DFT-PBE gives the (10-10) surface of HfTaC2 in R-3m (3.7 Å film) a work function of 3.26 eV.